Relaxed structures from a DFT study of N on O's site near the interface of amorphous HfO2 on amorphous InGa3Zn2O8

They can include metastable forms and reference structures, such as a clean host or a free molecule. Learned potentials proposed many of the starting structures, and made any amorphous part.

A periodic cell (Ga30Hf40In10NO159Zn20, charge +5), relaxed in r2SCAN:
260
Lattice="11 0 0 0 11 0 0 0 25.96" pbc="T T T"
Ga 0.814 4.788 0.283
O 0.614 1.295 0.374
O 4.423 5.796 0.599
Ga 1.814 9.315 0.572
O 4.295 10.975 0.671
O 0.568 7.975 0.812
O 3.476 8.447 0.861
O 10.253 5.78 0.965
Zn 4.824 1.867 1.085
In 9.729 2.386 1.116
O 7.675 9.929 1.318
O 1.838 5.467 1.713
Zn 7.288 0.793 1.772
O 7.12 5.749 1.769
Zn 7.051 7.898 1.807
In 9.767 9.781 1.856
O 1.015 10.325 1.932
Ga 1.41 1.256 2.136
Ga 4.501 9.727 2.1
O 3.165 1.99 2.186
O 6.324 2.473 2.224
Ga 0.545 6.746 2.312
O 9.011 7.74 2.282
O 0.599 3.011 2.358
In 3.503 6.714 2.436
O 9.326 0.824 2.507
Ga 8.897 5.577 2.525
O 8.933 3.689 2.575
Zn 2.64 3.787 2.741
Zn 5.984 4.362 2.687
O 5.228 8.023 2.853
O 5.757 10.966 3.01
O 1.762 7.835 3.141
O 4.237 4.869 3.381
O 3.333 10.129 3.465
O 10.592 5.782 3.571
Zn 4.069 0.951 3.708
Ga 1.516 9.623 3.732
Zn 7.814 2.664 3.767
Ga 0.15 4.035 3.876
O 10.312 9.579 3.982
O 1.181 0.72 4.056
O 8.175 6.034 4.27
In 10.115 0.717 4.539
In 9.068 7.906 4.488
Ga 6.741 10.593 4.491
O 1.884 4.225 4.582
Ga 5.447 7.839 4.718
O 7.109 8.832 4.683
O 6.529 3.646 4.84
O 3.472 6.861 4.89
O 8.028 0.943 4.952
O 10.196 2.926 5.01
Ga 3.443 5.019 5.187
O 3.716 1.933 5.253
Ga 7.219 5.178 5.532
O 1.631 9.305 5.599
O 5.895 6.404 5.733
O 5.902 0.179 6.016
In 1.948 1.176 6
Zn 5.113 2.879 6.096
Ga 2.771 8.007 6.122
O 4.587 8.649 6.362
O 9.727 7.868 6.465
O 10.829 0.275 6.558
Zn 0.023 9.268 6.688
Ga 7.469 1.035 6.804
Ga 10.479 3.34 6.783
O 4.11 4.473 6.846
Ga 4.761 10.325 7.142
O 1.1 2.605 7.272
O 10.518 5.091 7.286
O 7.921 5.155 7.251
Zn 5.654 7.186 7.431
O 3.061 10.984 7.421
O 6.345 2.329 7.511
O 9.123 2.262 7.563
Ga 9.124 6.568 7.609
O 2.054 7.428 7.723
O 8.331 10.699 7.817
Ga 9.953 0.582 8.211
Zn 0.951 5.863 8.163
O 7.383 7.585 8.306
In 7.739 3.567 8.627
O 0.409 9.818 8.674
O 5.785 10.38 8.667
Ga 4.248 4.606 8.763
O 4.572 6.575 8.926
Ga 7.462 9.373 8.895
Ga 2.227 10.273 8.906
Zn 1.843 2.51 8.963
Zn 5.487 1.466 9.156
O 3.828 2.804 9.186
O 10.209 6.879 9.191
O 2.367 5.406 9.515
Ga 2.864 7.342 9.457
O 3.497 9.122 9.602
O 6.071 4.55 9.679
O 2.047 0.71 10.011
O 9.925 0.994 10.044
O 7.207 1.986 10.003
Ga 10.737 8.657 9.991
In 6.35 6.613 10.218
O 8.964 9.26 10.151
O 8.872 4.167 10.435
O 1.04 3.04 10.647
O 1.351 7.824 10.621
O 6.451 8.821 10.575
Ga 9.587 5.881 10.66
Ga 4.872 9.854 10.711
O 4.967 0.682 10.894
Ga 8.307 0.908 10.979
Zn 0.524 0.447 11.113
In 3.397 1.948 11.224
Ga 1.786 4.657 11.18
O 8.172 6.809 11.283
Zn 7.054 3.492 11.394
O 0.076 5.348 11.616
O 3.472 4.018 11.672
Ga 7.993 8.719 11.731
In 10.187 3.145 11.866
O 5.085 6.677 11.904
O 0.097 9.634 11.878
O 7.998 10.623 12.275
O 4.478 9.344 12.447
O 8.149 2.124 12.474
Ga 1.111 8.1 12.501
Ga 4.595 5.094 12.551
O 10.823 1.317 12.748
O 2.728 0.96 12.938
O 6.131 4.11 12.928
O 2.178 6.463 12.957
Zn 5.658 8.032 13.22
Zn 10.011 10.485 13.238
O 1.3 3.712 13.265
O 10.563 7.372 13.352
O 7.558 8.247 13.481
Zn 3.387 10.257 13.605
O 9.745 4.235 13.674
Hf 0.357 5.527 13.765
Hf 7.367 0.912 14.026
Hf 1.378 1.921 14.026
O 1.993 8.705 14.161
O 4.34 5.278 14.463
Zn 8.865 7.247 14.462
O 5.616 2.089 14.723
Hf 3.141 6.957 14.757
O 8.808 10.699 14.782
Hf 5.863 4.068 14.931
O 0.474 0.015 15.019
O 4.933 7.933 15.11
O 6.031 10.681 15.171
O 8.337 2.169 15.31
O 7.539 5.087 15.304
O 1.717 5.604 15.4
O 2.821 2.352 15.512
O 3.256 10.547 15.544
O 0.049 2.438 15.594
Hf 9.416 3.934 15.646
O 10.151 5.917 15.558
Hf 4.455 1.044 16.049
Hf 1.381 9.567 16.005
Hf 9.841 0.859 16.083
O 7.811 7.656 16.248
Hf 6.202 9.062 16.274
O 2.523 7.75 16.636
O 10.904 8.137 16.65
Hf 0.678 6.263 17.013
Hf 1.791 3.119 17.115
O 0.025 4.189 17.132
O 5.754 4.216 17.158
Hf 7.299 5.761 17.244
O 8.571 4.325 17.523
O 10.229 10.421 17.467
O 5.831 1.185 17.557
O 5.504 7.017 17.672
Hf 9.153 8.544 17.752
O 7.552 9.819 17.765
O 2.114 10.23 17.833
O 9.433 1.839 17.883
O 3.489 2.076 17.904
O 5.017 9.651 17.865
O 2.236 4.92 18.108
Hf 3.286 8.697 18.341
O 0.998 1.878 18.467
O 8.255 6.889 18.647
Hf 5.294 2.826 18.703
N 4.919 6.92 18.799
Hf 9.991 3.623 18.886
O 10.717 5.878 18.874
Hf 10.018 0.424 19.245
O 1.835 7.548 19.238
Hf 6.415 10.972 19.224
Hf 2.585 0.727 19.385
O 5.312 6.001 19.5
O 10.143 8.553 19.512
O 6.929 2.134 19.705
Hf 1.542 5.58 19.932
O 4.593 1.032 19.963
O 8.676 4.539 20.108
O 3.141 9.692 20.128
O 8.324 10.8 20.109
O 0.737 10.94 20.231
O 0.525 3.919 20.347
O 4.599 3.648 20.439
Hf 9.391 6.476 20.448
O 9.756 2.093 20.469
Hf 0.877 8.866 20.662
O 6.103 9.8 20.911
O 2.355 1.889 21.079
Hf 7.663 3.183 21.33
O 0.316 6.817 21.301
O 8.052 7.703 21.301
O 2.69 5.752 21.539
Hf 0.448 2.265 21.616
Hf 4.682 5.28 21.7
Hf 8.088 9.639 21.848
O 6.68 4.897 21.901
Hf 4.328 9.103 21.91
Hf 4.231 2.003 22.042
O 5.236 7.241 22.004
O 10.279 9.488 21.962
O 2.256 8.466 22.16
O 9.121 5.649 22.402
O 4.204 0.024 22.519
O 6.237 2.152 22.489
O 8.735 2.794 22.974
O 4.14 3.906 23.032
Hf 7.3 6.664 22.98
O 0.471 3.498 23.135
Hf 1.562 6.767 23.107
O 0.423 0.92 23.225
O 7.239 8.67 23.495
O 8.679 10.743 23.507
Hf 10.675 10.137 23.828
O 3.138 1.698 24.027
Hf 9.609 4.412 23.955
O 0.301 8.172 23.977
O 4.272 8.972 23.985
O 3.141 6.324 24.237
O 5.803 5.92 24.369
Hf 7.1 2.156 24.458
O 0.306 5.771 24.544
Hf 3.895 10.883 24.619
O 6.056 0.278 24.66
Hf 1.248 2.176 24.692
O 8.51 6.42 24.711
Hf 4.104 4.457 25.01
O 1.881 10.257 24.951
O 7.984 3.889 25.092
Hf 7.489 9.952 25.191
Hf 4.642 7.46 25.299
O 5.409 2.961 25.445
O 10.638 3.457 25.528
O 2.289 3.792 25.544
Hf 10.174 7.321 25.46
O 9.601 9.375 25.528
O 8.212 1.211 25.873
Zn 7.096 5.404 25.871
O 6.321 8.309 25.936

A periodic cell (Ga30Hf40In10NO159Zn20, charge +5), relaxed in r2SCAN:
260
Lattice="11 0 0 0 11 0 0 0 25.96" pbc="T T T"
Ga 0.815 4.784 0.279
O 0.615 1.289 0.364
O 4.412 5.789 0.598
Ga 1.815 9.304 0.571
O 4.299 10.973 0.669
O 0.585 7.952 0.799
O 3.481 8.444 0.861
O 10.253 5.772 0.965
Zn 4.823 1.867 1.083
In 9.725 2.385 1.111
O 7.671 9.926 1.322
O 1.836 5.455 1.714
Zn 7.284 0.79 1.774
O 7.119 5.745 1.773
Zn 7.052 7.893 1.807
In 9.763 9.781 1.856
O 1.009 10.316 1.927
Ga 1.406 1.249 2.13
Ga 4.501 9.722 2.099
O 3.161 1.984 2.182
O 6.322 2.472 2.221
Ga 0.543 6.737 2.309
O 9.015 7.737 2.279
O 0.593 3.001 2.355
In 3.501 6.708 2.434
O 9.324 0.824 2.505
Ga 8.897 5.573 2.527
O 8.93 3.685 2.574
Zn 2.639 3.781 2.74
Zn 5.983 4.359 2.694
O 5.226 8.018 2.854
O 5.753 10.963 3.011
O 1.759 7.829 3.137
O 4.234 4.866 3.384
O 3.328 10.125 3.459
O 10.591 5.775 3.571
Zn 4.063 0.947 3.706
Ga 1.512 9.617 3.73
Zn 7.814 2.661 3.769
Ga 0.148 4.027 3.873
O 10.309 9.577 3.98
O 1.179 0.714 4.052
O 8.174 6.033 4.271
In 10.113 0.715 4.539
In 9.066 7.905 4.488
Ga 6.738 10.591 4.493
O 1.881 4.214 4.581
Ga 5.443 7.838 4.719
O 7.107 8.83 4.682
O 6.527 3.647 4.838
O 3.466 6.856 4.894
O 8.025 0.94 4.953
O 10.194 2.923 5.011
Ga 3.437 5.015 5.188
O 3.714 1.929 5.252
Ga 7.216 5.179 5.532
O 1.627 9.3 5.598
O 5.893 6.405 5.736
O 5.899 0.177 6.017
In 1.945 1.173 5.998
Zn 5.11 2.878 6.095
Ga 2.766 8.003 6.127
O 4.583 8.648 6.362
O 9.722 7.869 6.467
O 10.826 0.271 6.556
Zn 0.022 9.265 6.691
Ga 7.466 1.033 6.805
Ga 10.479 3.34 6.784
O 4.105 4.47 6.847
Ga 4.757 10.324 7.144
O 1.098 2.601 7.274
O 10.515 5.09 7.29
O 7.918 5.158 7.251
Zn 5.649 7.186 7.434
O 3.057 10.982 7.421
O 6.342 2.329 7.509
O 9.12 2.261 7.561
Ga 9.121 6.569 7.612
O 2.046 7.43 7.729
O 8.328 10.698 7.82
Ga 9.951 0.581 8.209
Zn 0.944 5.864 8.173
O 7.376 7.587 8.317
In 7.737 3.569 8.625
O 0.404 9.822 8.678
O 5.782 10.38 8.667
Ga 4.246 4.608 8.764
O 4.565 6.577 8.928
Ga 7.457 9.376 8.904
Ga 2.224 10.274 8.91
Zn 1.843 2.509 8.965
Zn 5.486 1.461 9.156
O 3.827 2.806 9.192
O 10.2 6.884 9.196
O 2.361 5.407 9.522
Ga 2.856 7.343 9.466
O 3.494 9.123 9.604
O 6.068 4.556 9.676
O 2.05 0.711 10.016
O 9.922 0.993 10.041
O 7.204 1.988 10.001
Ga 10.732 8.663 9.999
In 6.345 6.619 10.221
O 8.957 9.261 10.162
O 8.863 4.179 10.433
O 1.024 3.039 10.642
O 1.343 7.829 10.629
O 6.443 8.829 10.588
Ga 9.577 5.893 10.668
Ga 4.859 9.852 10.725
O 4.969 0.68 10.899
Ga 8.307 0.91 10.975
Zn 0.52 0.459 11.112
In 3.403 1.949 11.229
Ga 1.774 4.649 11.182
O 8.163 6.818 11.303
Zn 7.047 3.501 11.386
O 0.067 5.353 11.617
O 3.463 4.02 11.679
Ga 7.983 8.727 11.748
In 10.177 3.157 11.87
O 5.07 6.691 11.899
O 0.098 9.643 11.883
O 7.997 10.631 12.278
O 8.152 2.137 12.463
Ga 4.587 5.106 12.548
Ga 1.103 8.111 12.515
O 4.447 9.34 12.454
O 10.816 1.323 12.748
O 2.732 0.97 12.946
O 6.135 4.139 12.916
O 2.167 6.482 12.967
Zn 5.637 8.036 13.226
Zn 10.019 10.487 13.247
O 1.284 3.72 13.252
O 10.544 7.375 13.35
O 7.538 8.258 13.507
Zn 3.36 10.253 13.62
O 9.727 4.248 13.679
Hf 0.349 5.535 13.767
Hf 7.374 0.933 14.016
Hf 1.37 1.929 14.021
O 1.974 8.718 14.188
O 4.34 5.303 14.46
Zn 8.842 7.219 14.463
O 5.622 2.11 14.691
Hf 3.131 6.973 14.766
O 8.812 10.705 14.783
Hf 5.861 4.087 14.923
O 0.499 0.027 15.021
O 4.93 7.962 15.136
O 6.026 10.707 15.122
O 8.337 2.177 15.312
O 7.522 5.113 15.327
O 1.711 5.605 15.397
O 2.811 2.382 15.503
O 0.04 2.45 15.585
O 10.148 5.915 15.56
O 3.263 10.567 15.558
Hf 9.398 3.945 15.65
Hf 4.445 1.077 16.013
Hf 9.854 0.859 16.079
Hf 1.371 9.578 16.06
Hf 6.255 9.1 16.222
O 7.789 7.646 16.272
O 2.502 7.743 16.636
O 10.896 8.12 16.647
Hf 0.675 6.251 17.017
Hf 1.78 3.105 17.121
O 5.743 4.139 17.125
O 0.007 4.175 17.145
Hf 7.256 5.766 17.288
O 10.344 10.415 17.44
O 5.795 1.105 17.547
O 8.547 4.348 17.53
O 5.173 6.9 17.646
Hf 9.171 8.543 17.746
O 7.638 9.89 17.703
O 9.43 1.82 17.882
O 3.485 2.06 17.892
O 5.132 9.498 17.906
O 2.217 10.164 17.854
O 2.22 4.911 18.101
Hf 3.363 8.584 18.345
O 1.009 1.817 18.445
Hf 5.298 2.786 18.688
N 5.36 6.29 18.735
O 8.24 6.908 18.656
Hf 9.97 3.612 18.89
O 10.702 5.874 18.879
Hf 10.055 0.401 19.231
O 1.805 7.54 19.218
Hf 6.452 10.942 19.214
Hf 2.615 0.682 19.367
O 10.144 8.576 19.506
O 4.523 6.564 19.608
O 6.943 2.108 19.685
Hf 1.539 5.576 19.93
O 4.604 1.037 19.973
O 8.663 4.531 20.111
O 3.209 9.634 20.117
O 8.35 10.782 20.099
O 0.777 10.914 20.223
O 0.523 3.905 20.32
O 4.654 3.744 20.36
O 9.784 2.064 20.456
Hf 9.386 6.47 20.454
Hf 0.894 8.847 20.654
O 6.127 9.801 20.919
O 2.373 1.895 21.05
Hf 7.627 3.187 21.324
O 0.309 6.817 21.298
O 8.056 7.702 21.305
Hf 0.466 2.257 21.6
O 2.644 5.705 21.573
Hf 4.661 5.295 21.694
O 6.664 4.911 21.889
Hf 4.349 9.096 21.909
Hf 8.113 9.639 21.851
Hf 4.221 1.982 22.044
O 10.294 9.49 21.959
O 5.263 7.236 22.062
O 2.27 8.447 22.155
O 9.116 5.644 22.4
O 4.198 0.014 22.517
O 6.221 2.15 22.48
O 8.708 2.8 22.96
O 4.141 3.899 23.011
Hf 7.296 6.664 22.986
O 0.457 3.489 23.122
Hf 1.561 6.757 23.111
O 0.439 0.913 23.212
O 7.263 8.67 23.503
O 8.693 10.746 23.511
Hf 10.688 10.134 23.829
Hf 9.605 4.405 23.95
O 3.138 1.691 24.015
O 0.294 8.166 23.974
O 4.275 8.971 23.992
O 3.151 6.321 24.23
O 5.811 5.903 24.387
Hf 7.099 2.148 24.453
O 0.305 5.763 24.543
O 6.057 0.272 24.65
Hf 3.895 10.875 24.622
Hf 1.245 2.177 24.684
O 8.513 6.401 24.713
O 1.881 10.248 24.95
Hf 4.109 4.455 24.999
O 7.992 3.869 25.104
Hf 7.496 9.953 25.193
Hf 4.648 7.454 25.3
O 5.407 2.953 25.436
O 10.639 3.451 25.522
O 2.291 3.791 25.531
Hf 10.171 7.317 25.46
O 9.608 9.373 25.535
O 8.207 1.2 25.87
Zn 7.104 5.387 25.878
O 6.327 8.305 25.934

A periodic cell (Ga30Hf40In10NO159Zn20, charge +5), relaxed in HSE06:
260
Lattice="11 0 0 0 11 0 0 0 25.96" pbc="T T T"
Ga 0.813 4.806 0.262
O 0.618 1.304 0.386
O 4.414 5.813 0.591
Ga 1.81 9.318 0.578
O 4.303 10.98 0.669
O 0.582 7.965 0.799
O 3.477 8.459 0.855
O 10.253 5.793 0.957
Zn 4.815 1.874 1.09
In 9.742 2.389 1.128
O 7.686 9.934 1.31
O 1.834 5.462 1.7
Zn 7.293 0.799 1.762
O 7.129 5.752 1.776
Zn 7.053 7.897 1.809
In 9.755 9.787 1.873
O 0.996 10.319 1.937
Ga 1.405 1.25 2.148
Ga 4.497 9.731 2.096
O 3.154 1.989 2.193
O 6.317 2.469 2.234
Ga 0.545 6.739 2.301
O 9.014 7.751 2.299
O 0.593 2.992 2.381
In 3.5 6.716 2.419
O 9.328 0.829 2.515
Ga 8.903 5.575 2.535
O 8.927 3.689 2.567
Zn 2.629 3.791 2.736
Zn 5.986 4.363 2.697
O 5.212 8.025 2.853
O 5.753 10.96 3.01
O 1.766 7.827 3.123
O 4.228 4.883 3.372
O 3.319 10.134 3.446
O 10.601 5.765 3.553
Zn 4.058 0.95 3.706
Ga 1.515 9.613 3.726
Zn 7.815 2.663 3.77
Ga 0.154 4.028 3.884
O 10.289 9.585 3.986
O 1.176 0.708 4.072
O 8.2 6.036 4.285
In 10.114 0.712 4.545
In 9.048 7.921 4.494
Ga 6.735 10.593 4.488
O 1.887 4.228 4.583
Ga 5.434 7.836 4.713
O 7.095 8.833 4.669
O 6.535 3.663 4.837
O 3.476 6.866 4.894
O 8.026 0.934 4.957
O 10.204 2.919 5.016
Ga 3.441 5.03 5.176
O 3.721 1.907 5.271
Ga 7.227 5.188 5.536
O 1.615 9.279 5.585
O 5.905 6.414 5.728
O 5.901 0.169 6.016
In 1.947 1.177 6
Zn 5.115 2.887 6.093
Ga 2.771 8.009 6.122
O 4.582 8.652 6.355
O 9.715 7.865 6.462
O 10.81 0.269 6.564
Zn 0.019 9.267 6.691
Ga 7.455 1.024 6.801
Ga 10.48 3.335 6.786
O 4.111 4.48 6.833
Ga 4.755 10.323 7.139
O 1.091 2.581 7.275
O 7.931 5.15 7.253
O 10.526 5.085 7.278
Zn 5.653 7.191 7.428
O 3.049 10.966 7.41
O 6.35 2.324 7.51
O 9.12 2.274 7.571
Ga 9.132 6.559 7.605
O 2.065 7.423 7.718
O 8.315 10.705 7.824
Ga 9.93 0.595 8.201
Zn 0.951 5.871 8.156
O 7.376 7.584 8.306
In 7.733 3.566 8.631
O 0.426 9.798 8.677
O 5.779 10.373 8.659
Ga 4.256 4.611 8.751
O 4.569 6.575 8.927
Ga 7.46 9.365 8.892
Ga 2.229 10.274 8.909
Zn 1.851 2.508 8.963
Zn 5.494 1.468 9.162
O 3.828 2.82 9.194
O 10.205 6.865 9.192
O 2.368 5.405 9.506
Ga 2.862 7.342 9.452
O 3.49 9.123 9.612
O 6.078 4.564 9.658
O 2.052 0.714 10.01
O 9.915 0.973 10.033
O 7.207 1.999 10.015
Ga 10.742 8.649 9.987
O 8.968 9.241 10.142
In 6.345 6.613 10.215
O 8.88 4.156 10.449
O 1.016 3.044 10.636
O 1.351 7.811 10.622
O 6.451 8.821 10.567
Ga 9.587 5.871 10.662
Ga 4.872 9.852 10.708
O 4.951 0.68 10.882
Ga 8.312 0.924 10.984
Zn 0.516 0.445 11.098
In 3.399 1.947 11.223
Ga 1.778 4.649 11.151
O 8.167 6.803 11.261
Zn 7.08 3.503 11.412
O 0.084 5.352 11.617
O 3.448 4.011 11.684
Ga 7.995 8.715 11.712
In 10.203 3.152 11.888
O 5.098 6.656 11.905
O 0.102 9.624 11.868
O 8.009 10.627 12.266
O 4.495 9.349 12.443
O 8.162 2.121 12.483
Ga 1.109 8.093 12.498
Ga 4.583 5.083 12.553
O 10.835 1.315 12.742
O 2.737 0.971 12.934
O 6.109 4.09 12.931
O 2.182 6.469 12.97
Zn 5.667 8.026 13.21
Zn 10.009 10.493 13.219
O 1.285 3.699 13.275
O 10.573 7.366 13.356
O 7.571 8.245 13.457
Zn 3.392 10.259 13.592
O 9.748 4.242 13.674
Hf 0.372 5.524 13.765
Hf 7.378 0.906 14.033
Hf 1.382 1.911 14.033
O 1.999 8.708 14.155
O 4.343 5.28 14.463
Zn 8.871 7.254 14.454
O 5.628 2.087 14.743
Hf 3.146 6.961 14.759
O 8.818 10.702 14.779
Hf 5.861 4.066 14.936
O 0.48 0.018 15.034
O 4.941 7.931 15.104
O 6.04 10.681 15.181
O 8.354 2.16 15.312
O 7.539 5.071 15.307
O 1.724 5.613 15.404
O 2.823 2.347 15.518
O 3.262 10.551 15.537
O 0.055 2.438 15.598
Hf 9.425 3.93 15.643
O 10.163 5.909 15.557
Hf 1.398 9.561 15.995
Hf 9.847 0.856 16.086
Hf 4.459 1.041 16.056
O 7.816 7.653 16.25
Hf 6.201 9.056 16.279
O 2.527 7.759 16.634
O 10.909 8.138 16.66
Hf 0.676 6.257 17.012
Hf 1.794 3.118 17.118
O 0.031 4.186 17.133
O 5.765 4.21 17.165
Hf 7.312 5.75 17.244
O 8.586 4.321 17.517
O 10.197 10.418 17.478
O 5.826 1.175 17.571
O 5.519 7.001 17.672
Hf 9.153 8.54 17.757
O 7.536 9.798 17.776
O 2.115 10.232 17.827
O 9.447 1.842 17.885
O 3.492 2.078 17.903
O 5.01 9.635 17.863
O 2.227 4.923 18.11
Hf 3.276 8.703 18.348
O 1.007 1.881 18.472
O 8.262 6.88 18.646
Hf 5.294 2.816 18.714
N 4.908 6.915 18.765
Hf 9.998 3.624 18.889
O 10.72 5.869 18.88
Hf 10.014 0.431 19.25
O 1.836 7.549 19.245
Hf 6.412 10.964 19.229
Hf 2.58 0.728 19.387
O 5.265 6.013 19.485
O 10.138 8.537 19.519
O 6.925 2.131 19.718
Hf 1.535 5.581 19.934
O 4.589 1.037 19.964
O 8.675 4.533 20.103
O 3.144 9.699 20.126
O 8.323 10.795 20.107
O 0.735 10.934 20.221
O 4.605 3.65 20.447
O 0.528 3.917 20.353
Hf 9.387 6.473 20.446
O 9.768 2.092 20.469
Hf 0.865 8.863 20.664
O 6.106 9.802 20.917
O 2.353 1.883 21.083
Hf 7.65 3.197 21.337
O 0.316 6.816 21.303
O 8.057 7.702 21.309
O 2.683 5.753 21.541
Hf 0.45 2.265 21.622
Hf 4.674 5.286 21.702
O 6.67 4.912 21.896
Hf 4.328 9.111 21.913
Hf 8.092 9.636 21.85
Hf 4.229 2.007 22.044
O 5.229 7.244 22.003
O 10.281 9.495 21.962
O 2.257 8.469 22.15
O 9.11 5.64 22.398
O 4.206 0.03 22.525
O 6.231 2.168 22.502
O 8.722 2.802 22.973
O 4.135 3.912 23.031
Hf 7.299 6.666 22.98
O 0.459 3.49 23.144
Hf 1.568 6.779 23.103
O 0.422 0.923 23.235
O 7.241 8.672 23.493
O 8.684 10.732 23.512
Hf 10.677 10.139 23.831
O 3.133 1.699 24.03
Hf 9.609 4.412 23.953
O 0.305 8.178 23.973
O 4.27 8.981 23.983
O 3.147 6.332 24.231
O 5.802 5.93 24.373
Hf 7.092 2.17 24.467
O 0.307 5.777 24.535
Hf 3.897 10.889 24.621
O 6.064 0.285 24.666
Hf 1.246 2.183 24.701
O 8.519 6.426 24.702
Hf 4.101 4.471 25.003
O 1.886 10.264 24.964
O 7.98 3.901 25.08
Hf 7.494 9.953 25.188
Hf 4.644 7.471 25.297
O 5.4 2.975 25.45
O 10.637 3.465 25.538
O 2.287 3.802 25.532
Hf 10.18 7.328 25.455
O 9.608 9.374 25.529
O 8.215 1.235 25.879
Zn 7.111 5.417 25.873
O 6.323 8.314 25.938
